Calculated properties

Compound, Case, Functional, Remark, (0/-1) charge transition level above the VBM of ZnO [eV]
interstitial H near the interface of amorphous Al2O3 on ZnO(11-20), "1.8 Å into the amorphous Al2O3 from interface 1, bonded to 1 O at charge +1, bonded to 1 Al at charge -1", r²SCAN, one site in one model; a metastable level in HSE06; the same calculation in HSE06 missed its lab check, 0.83